Computed values

C6H6N2S (P21/c) by r²SCAN+rVV10 → bulk modulus B 13 GPa
MnCu3 (I4/mmm) by r2SCAN → bulk modulus B 140 GPa
Ti4Ru5Ga (P4/mmm) by r2SCAN → bulk modulus B 230 GPa
MgAu6Zn (P4/mmm) by r2SCAN → bulk modulus B 136 GPa